At the PBEsol+DMFT level, ZrRuFeSn (space group P4/nmm) shows a maximum long-time d-shell magnetic moment in the paramagnetic phase of 0.254 μB, a largest instantaneous d-shell magnetic moment of 1.695 μB and a quasiparticle mass enhancement 1/Z of 1.572. According to PBEsol+DMFT, MnCd$_{2}$ (space group No. 123) (remark: not the ground state) has a maximum long-time d-shell magnetic moment in the paramagnetic phase of 3.364 μB and a largest instantaneous d-shell magnetic moment of 3.501 μB. At the PBEsol+DMFT level, CoNi (space group No. 51) (at 5 gigapascals) shows a maximum long-time d-shell magnetic moment in the paramagnetic phase of 0.961 μB, a largest instantaneous d-shell magnetic moment of 1.649 μB and a quasiparticle mass enhancement 1/Z of 2.348. According to PBEsol+DMFT, MoWRu$_{2}$Co$_{4}$ (space group No. 38) has a maximum long-time d-shell magnetic moment in the paramagnetic phase of 0.244 μB, a largest instantaneous d-shell magnetic moment of 1.769 μB and a quasiparticle mass enhancement 1/Z of 1.420. At the PBEsol+DMFT level, LiCr2IO6 (space group R3) shows a maximum long-time d-shell magnetic moment in the paramagnetic phase of 2.909 μB and a largest instantaneous d-shell magnetic moment of 3.046 μB. According to PBEsol+DMFT, iron diboride (FeB$_{2}$) (space group No. 191) has a maximum long-time d-shell magnetic moment in the paramagnetic phase of 0.411 μB, a largest instantaneous d-shell magnetic moment of 1.696 μB and a quasiparticle mass enhancement 1/Z of 1.493. At the PBEsol+DMFT level, CaCoAuSi2 (space group I-4m2) shows a maximum long-time d-shell magnetic moment in the paramagnetic phase of 0.663 μB, a largest instantaneous d-shell magnetic moment of 1.478 μB and a quasiparticle mass enhancement 1/Z of 1.996. At the PBEsol+DMFT level, TiAuAg (space group No. 107) (lattice parameters set to ScAuAg values) shows a maximum long-time d-shell magnetic moment in the paramagnetic phase of 0.600 μB, a largest instantaneous d-shell magnetic moment of 1.760 μB and a quasiparticle mass enhancement 1/Z of 1.717. At the PBEsol+DMFT level, HfTi$_{4}$N$_{5}$ (space group No. 139) shows a maximum long-time d-shell magnetic moment in the paramagnetic phase of 0.114 μB, a largest instantaneous d-shell magnetic moment of 1.450 μB and a quasiparticle mass enhancement 1/Z of 1.186. At the PBEsol+DMFT level, Fe4NiGa2 (space group R-3m) shows a maximum long-time d-shell magnetic moment in the paramagnetic phase of 1.988 μB and a largest instantaneous d-shell magnetic moment of 2.427 μB. According to PBEsol+DMFT, Zr2IrCo3 (space group R-3m) has a maximum long-time d-shell magnetic moment in the paramagnetic phase of 0.266 μB, a largest instantaneous d-shell magnetic moment of 1.498 μB and a quasiparticle mass enhancement 1/Z of 1.378. According to PBEsol+DMFT, V$_{3}$Se$_{4}$ (space group No. 2) (uniaxial strain ε = +0.75% along [100]) has a maximum long-time d-shell magnetic moment in the paramagnetic phase of 2.167 μB and a largest instantaneous d-shell magnetic moment of 2.587 μB. At the PBEsol+DMFT level, CoAgNi6 (space group P2/m) shows a maximum long-time d-shell magnetic moment in the paramagnetic phase of 1.416 μB, a largest instantaneous d-shell magnetic moment of 1.788 μB and a quasiparticle mass enhancement 1/Z of 2.875. At the PBEsol+DMFT level, Co$_{4}$CuSn$_{5}$ (space group No. 123) shows a maximum long-time d-shell magnetic moment in the paramagnetic phase of 0.343 μB, a largest instantaneous d-shell magnetic moment of 1.367 μB and a quasiparticle mass enhancement 1/Z of 1.542. According to PBEsol+DMFT, TiReSe$_{4}$ (space group No. 10) has a maximum long-time d-shell magnetic moment in the paramagnetic phase of 0.099 μB, a largest instantaneous d-shell magnetic moment of 1.526 μB and a quasiparticle mass enhancement 1/Z of 1.043. According to PBEsol+DMFT, Sc$_{2}$MnCuGa$_{4}$ (space group No. 38) has a maximum long-time d-shell magnetic moment in the paramagnetic phase of 2.428 μB and a largest instantaneous d-shell magnetic moment of 2.884 μB. At the PBEsol+DMFT level, HfMn$_{3}$Ga$_{8}$ (space group No. 156) (at 6 gigapascals) shows a maximum long-time d-shell magnetic moment in the paramagnetic phase of 3.473 μB and a largest instantaneous d-shell magnetic moment of 3.629 μB. According to PBEsol+DMFT, RuPdAs (space group No. 216) has a maximum long-time d-shell magnetic moment in the paramagnetic phase of 0.123 μB, a largest instantaneous d-shell magnetic moment of 1.510 μB and a quasiparticle mass enhancement 1/Z of 1.183. According to PBEsol+DMFT, CdScRhPt (space group No. 216) has a maximum long-time d-shell magnetic moment in the paramagnetic phase of 0.077 μB, a largest instantaneous d-shell magnetic moment of 1.119 μB and a quasiparticle mass enhancement 1/Z of 1.074. According to PBEsol+DMFT, Ti$_{4}$NbGa$_{3}$ (space group No. 139) has a maximum long-time d-shell magnetic moment in the paramagnetic phase of 0.123 μB, a largest instantaneous d-shell magnetic moment of 1.680 μB and a quasiparticle mass enhancement 1/Z of 1.196. At the PBEsol+DMFT level, B19 TiPd shows a maximum long-time d-shell magnetic moment in the paramagnetic phase of 0.325 μB, a largest instantaneous d-shell magnetic moment of 1.679 μB and a quasiparticle mass enhancement 1/Z of 1.285. At the PBEsol+DMFT level, Mo$_{2}$Al$_{3}$ (space group No. 139) shows a maximum long-time d-shell magnetic moment in the paramagnetic phase of 0.101 μB, a largest instantaneous d-shell magnetic moment of 1.742 μB and a quasiparticle mass enhancement 1/Z of 1.106. According to PBEsol+DMFT, Cu$_{2}$FeAlO$_{4}$ (space group No. 162) has a maximum long-time d-shell magnetic moment in the paramagnetic phase of 4.756 μB and a largest instantaneous d-shell magnetic moment of 4.779 μB. At the PBEsol+DMFT level, MgBeMn$_{2}$Te$_{4}$ (space group No. 160) (remark: not the ground state) shows a maximum long-time d-shell magnetic moment in the paramagnetic phase of 4.812 μB and a largest instantaneous d-shell magnetic moment of 4.831 μB. At the PBEsol+DMFT level, VNi$_{7}$ (space group No. 225) (ε$_{biax}$ = +2% in the (001) plane) shows a maximum long-time d-shell magnetic moment in the paramagnetic phase of 0.346 μB, a largest instantaneous d-shell magnetic moment of 1.936 μB and a quasiparticle mass enhancement 1/Z of 1.850. According to PBEsol+DMFT, Cu$_{3}$BiO$_{4}$ (space group No. 194) has a maximum long-time d-shell magnetic moment in the paramagnetic phase of 0.037 μB, a largest instantaneous d-shell magnetic moment of 0.311 μB and a quasiparticle mass enhancement 1/Z of 1.018. At the PBEsol+DMFT level, MnGaGe (space group No. 129) shows a maximum long-time d-shell magnetic moment in the paramagnetic phase of 1.841 μB and a largest instantaneous d-shell magnetic moment of 2.534 μB. According to PBEsol+DMFT, the Fe-Ir-Pt compound FeIrPt₆ (space group #139) (+2% biaxial strain in the (001) plane, other dimensions held) has a maximum long-time d-shell magnetic moment in the paramagnetic phase of 2.884 μB and a largest instantaneous d-shell magnetic moment of 3.040 μB. At the PBEsol+DMFT level, NiRu$_{3}$Co$_{2}$ (space group No. 38) shows a maximum long-time d-shell magnetic moment in the paramagnetic phase of 0.625 μB, a largest instantaneous d-shell magnetic moment of 1.610 μB and a quasiparticle mass enhancement 1/Z of 1.665. At the PBEsol+DMFT level, Ti$_{2}$MoSe$_{2}$Te$_{4}$ (space group No. 156) shows a maximum long-time d-shell magnetic moment in the paramagnetic phase of 0.188 μB, a largest instantaneous d-shell magnetic moment of 1.814 μB and a quasiparticle mass enhancement 1/Z of 1.147. According to PBEsol+DMFT, La$_{2}$Cr$_{2}$CSi$_{2}$ (space group No. 139) has a maximum long-time d-shell magnetic moment in the paramagnetic phase of 0.528 μB, a largest instantaneous d-shell magnetic moment of 1.968 μB and a quasiparticle mass enhancement 1/Z of 1.335. According to PBEsol+DMFT, PtCuF4 (space group Immm) has a maximum long-time d-shell magnetic moment in the paramagnetic phase of 0.957 μB and a largest instantaneous d-shell magnetic moment of 0.994 μB.